Simulation summary

Q: What does RPBE give for Cu 5-atom cluster on the bare (001) face of tetragonal W₂N (β-Mo₂N-type) (lowest-energy structure found, unreacted with the surface) (remark: the same calculation in r2SCAN+rVV10 missed its lab check; a much lower form may have been missed; a cluster changed between flat and heaped in this method; the surface is metastable, as it has a lower form)?
A: The island binding energy per atom with respect to well-separated adatoms (> 0 if bound) is 0.09 eV, the energy to remove one atom from the cluster as an isolated adatom is 0.36 eV, the E_form per atom (vs. bulk metal) is 0.05 eV, the cluster binding energy per atom with respect to atoms in vacuum (> 0 if bound) is 2.99 eV and the fragmentation energy into adsorbed clusters of 3 and 2 atoms is 1.10 eV.

Task: estimate the PBEsol result for perovskite SrTiO3 with 1 Zr for Ti in 4 formula units ((111) film at 0% biaxial strain, space group P1, pseudocubic axes a ≤ b ≤ c) (remark: not checked against measurements; for one orientation of the dopants; omits the quantum motion that keeps real SrTiO3 non-polar; includes local shifts around the defects).
Answer: average polar displacement of Ti along a 0.056 angstrom, average polar shift of Ti in the b direction 0.054 angstrom and average polar displacement of Ti along c 0.091 angstrom

Q: What does r²SCAN give for Mo Σ7 (321)[1̄11] symmetric tilt GB (bcc) containing Ti (Mo-site substitution, d = 3.6 Å from the GB plane, GB area per solute 0.93 nm²) (remark: this method missed its lab check)?
A: The energy change on moving the solute from a substitutional site in bulk Mo to the segregation site is 0.11 eV.

Task: estimate the DD-PBE0 on HSE06 geometries result for O-site C in low quartz (SiO₂) (charge -1, spin 1/2, about C1 symmetry, nucleus: O with 2 Si at 1.60 to 1.65 Å, 2.81 Å from the atom with the most spin).
Answer: isotropic hyperfine parameter a for ¹⁷O -9.15 MHz, ¹⁷O anisotropic HFCC A_aniso (A∥ = A_iso + 2A_aniso) -4.56 MHz, nuclear quadrupole coupling constant of ¹⁷O -5.11 MHz and N↑ − N↓ in the atom's Voronoi cell 0.027 electrons